Compound & Symmetry & Case & Method & Remark & ¹⁷⁷Hf isotropic hyperfine parameter a$_{iso}$ [MHz] & ¹⁷⁷Hf dipolar HFC A$_{dip}$ (A∥ = A$_{iso}$ + 2A_dip) [MHz] \\
\hline
monoclinic HfO$_2$ & No. 14 & Nb substituting for Hf complexed with interstitial F, charge -1, spin 1/2, about C1 symmetry, nucleus: Hf with 7 O at 2.05 to 2.26 Å, 3.42 Å from the atom with the most spin & r2SCAN on HSE06 geometries & hardly checked against measurements for such a metal; the isotropic part lacks core polarization & 7.75 & 0.58 \\